r2SCAN-L run on orthorhombic Hf1 N4 Nb1 Ti2 (Cmmm) finished: electronic DOS in a window of about ±0.4 eV centered on the Fermi energy = 0.432 states/eV per atom
GGA-PBEsol run on (11-20) rhombohedral Br1 Cs1 O3 surface (R3m), 6.4 Å thick film finished: conduction band minimum below the vacuum level = 2.11 eV